DFT-PBEsol predicts that the (100) surface of SrCaTi2O6 in I-42m (8.1 Å film) has an ionisation energy of 6.2 eV. DFT-r2SCAN gives the (100) surface plane of Au-Ag-In compound Au4Ag5In in C2/m, No. 12 (7.2 Å thick) (remark: doubtful) a DOS within ~0.2 eV of E_F of 0.233 states/eV per atom. r2SCAN+rVV10 gives the Y-Ni-Sn compound YNi4Sn6 in I-42m, No. 121 a DOS within ~0.4 eV of E_F of 0.515 states/eV per atom. HISS+SOC gives a neutral Zr interstitial in Zr6Al2P in P-62m (27-atom cell) a DOS within ~0.4 eV of E_F of 0.521 states/eV per atom. PET-OMat-S (machine-learned potential) gives a tin-for-magnesium substitution (4-fold site) in beta′-Mg9Si5 (sublattice concentration 1/18) a substitutional energy of 0.8 eV. r2SCAN+rVV10 predicts that NiS6F2 in C2/m, No. 12 (remark: not the ground state) has a magnetic moment per atom of 0.2 μB/atom. MACE-MPA-0 (machine-learned potential) predicts that Nb2Mn2Ru2AlGa in P-4m2, No. 115 has an enthalpy of mixing ΔH_mix from the F-43m end members NbMnRuGa and NbMnRuAl of 3.191 meV/atom. DFT-r2SCAN gives the (010) surface plane of yttrium hafnium nitride Y2Hf2N3 in C2/m, No. 12 (6.7 Å thick) a surface energy γ of 2.0 J/m². DFT-HSE06 predicts that a sodium-for-potassium substitution in potassium indium hydride KInH in R-3m, No. 166 (sublattice concentration 1/8) (remark: doubtful: it includes the strain energy of another functional's geometry) has a substitutional energy of 0.4 eV. DFT-r2SCAN predicts that Zn substituting for Pt in Ti3Pt in Pm-3n (1 in 8) has a DOS within ~0.4 eV of E_F of 1.150 states/eV per atom. In experiments on undoped HgSe (F-43m), the band gap is 0.0 eV (zero-gap material). HSEsol predicts that a germanium-for-selenium substitution in cinnabar-type HgSe (sublattice concentration 1/12) has a calculated largest gap near E_F of 0.591 eV and a calculated energy gap between occupied and unoccupied states of 0.591 eV. PET-MAD-S 1.6 (machine-learned potential) gives CdAs2 in P21/c a mean atomic volume of 27 Å³ per atom. DFT-PBEsol predicts that BaSr2Ag3O6 in C2/m (remark: doubtful: it relaxed to a cell whose proportions differ from the given one's by over 8%) has a formation enthalpy of -1.5 eV/atom. TASK gives MgFeAlO4 in Imma a maximum local spin moment of 4.177 Bohr magnetons. DFT (LDA) gives the (101) surface plane of W-Ru-Al compound WRu3Al2 in P4/mmm, No. 123 (11.4 Å thick) a calculated VBM–CBM gap of 0.0 eV. r2SCAN+rVV10 gives an iron-for-manganese substitution in Mn-Ni compound MnNi3 in P63/mmc, No. 194 (sublattice concentration 1/6) a substitutional energy of 0.3 eV. DFT-r2SCAN predicts that a gallium-for-silicon substitution (site 2 of 3) in barium silicide BaSi6 in Cmcm, No. 63 (sublattice concentration 1/36) has an a-axis lattice constant of 4.456 Å, a unit-cell edge length b of 10.46 Å, a c-axis lattice parameter of 12.10 Å, a ⟨d_NN⟩ (dopant site, 4-fold coordination) of 2.462 Å and a per-atom volume change ΔV/V_0 of 0.504 %. B3PW91 predicts that Ba2Cu2SSe2 in P-1, No. 2 has a calculated VBM–CBM gap of 2.4 eV. BEEF-vdW gives the (11-20) surface plane of manganese zinc gallium carbide Mn4ZnGaC2 in P-6m2, No. 187 (7.1 Å thick) a DOS within ~0.2 eV of E_F of 0.567 states/eV per atom, a spin polarization near the Fermi level of -20.47 % and a maximum local spin moment of 2.696 Bohr magnetons. DFT-PBEsol predicts that the (11-20) surface plane of platinum bismuth selenide PtBi2Se in R-3m, No. 166 (4.0 Å thick) (remark: doubtful) has a work function of 4.3 eV. DFT-PBEsol predicts that a neutral Al vacancy (site 1 of 3) in CoPtNi3Al3 in P4mm (32-atom cell) has a DOS within ~0.4 eV of E_F of 0.715 states/eV per atom. DFT (LDA) gives Mg3PtPd2 in P4/mmm (remark: doubtful: it includes the strain energy of another functional's geometry) a formation enthalpy of -0.8 eV/atom. r2SCAN+D4 predicts that the neutral chlorine self-interstitial in rubidium cadmium indium chloride RbCdInCl6 in P312, No. 149 (27-atom cell, chemical potentials of the pure elements) (remark: doubtful: it includes the strain energy of another functional's geometry) has a ΔE_f of 0.6 eV. DFT (LDA) predicts that an atomically thin sheet of Bi4Sb2Se4Te5 in Cm, No. 8 (thickness 1 layer) has a calculated minimum direct band gap of 0.947 eV.